DFT results

With DFT-PBE, we obtain for RuCoNi3Al5 (space group Amm2) (+1.5% uniaxial strain parallel to [010]) a unit cell dimension a of 2.953 Å, a lattice constant b of 4.136 Å, a lattice parameter c of 20.38 Å, a density ρ of 6.285 g/cc, a mean nearest-neighbour distance of 2.498 Å and a shortest bond length from Ni to its first coordination sphere of 2.488 Å.
Calculations on HfZr3O8 (space group P-4m2) (-4.5% isotropic strain within the (001) plane) with DFT-PBE yield an average volume per atom of 10.7 Å3/atom.
Calculations on Fe2CoPd3Ni2 (space group Pmmm) with DFT (LDA) yield a unit cell dimension a of 3.573 Å, a lattice constant b of 3.707 Å, a lattice parameter c of 7.233 Å, a density ρ of 10.53 g/cc and a mean nearest-neighbour distance of 2.504 Å.
With AM05, we obtain for MgMnSb2 (space group P4/nmm) a net spin moment of 0.00 Bohr magnetons per atom.